compound; space group; theory; remark; bulk modulus [GPa]
AlPS2Se2; P1; PET-MAD-S 1.6 (machine-learned potential); -; 24
PtIrSm; Imma, orthorhombic; SevenNet-l3i5 (machine-learned potential); -; 172
VMg2O3; Immm, orthorhombic; PBEsol; -; 172
In5CuCa; P4/mmm, tetragonal; PBEsol; -; 53
AuAsO2; P21/m, monoclinic; r2SCAN; doubtful: it relaxed to a cell whose proportions differ from the given one's by over 8%; 26
SrCa2S3; P-3m1; GAM; -; 52
Hg5S2SeTe2; R3m, rhombohedral; PET-OMat-S (machine-learned potential); -; 39
Hg2Zn4Se2TeS3; C2, monoclinic; SevenNet-0 (machine-learned potential); -; 51
Au3AgTa4Zr4; I4mm, tetragonal; PBEsol; -; 160
GaRbPH; P63mc, hexagonal; PET-OMAD-S+D3(BJ) (machine-learned potential); -; 42
ZnCuPt; I4mm, tetragonal; PET-OMat-S (machine-learned potential); -; 156
Au5Cu4; I4/mmm; MACE-MPA-0 (machine-learned potential); -; 133